Computed values

HSE run on β-Si3N4 (P63/m, No. 176), vacant N site, charge 0, spin 1/2, on the N site with 3 Si at a mean 1.73 Å, about Cs symmetry, nucleus: N with 3 Si at 1.73 Å, 1.73 Å from the atom with the most spin finished: smallest-magnitude principal value of the ¹⁴N hyperfine tensor = 25.3 MHz, ¹⁴N A-tensor eigenvalue of intermediate magnitude = 25.7 MHz, A(¹⁴N) principal value (largest in magnitude) = 36.2 MHz, core polarisation term of the ¹⁴N isotropic HFCC = -3.03 MHz